Computed values

Task: estimate the PET-OMAD-S (machine-learned potential) result for the (110) surface of TaTe4 [P4/mcc] (9.2 Å film).
Answer: surface energy 0.19 J/m2